[rev-vdW-DF2] CH2CCH2 adsorbed on Al/Rh-terminated RhAl(110): minimum adsorbate–surface C–Rh distance = 2.19 Å, minimum adsorbate–surface C–Al distance = 2.00 Å, C–H bond length in the adsorbate = 1.10 Å, C–C bond length in the adsorbate = 1.44 Å
[rev-vdW-DF2] cyclic adsorbate cyclo[C(C)CCHCHCH] on a Rh(211) slab: minimum adsorbate–surface C–Rh distance = 1.93 Å, longest C–C bond in the adsorbed species = 1.48 Å, C–H bond length in the adsorbate = 1.09 Å
[rev-vdW-DF2] CH2NC adsorbed on Si-terminated MnP-type RhSi(011) (axes b < a < c): minimum adsorbate–surface C–Rh distance = 2.03 Å, minimum adsorbate–surface C–Si distance = 1.95 Å, longest carbon-nitrogen bond length in the adsorbate = 1.46 Å, C–H bond length in the adsorbate = 1.10 Å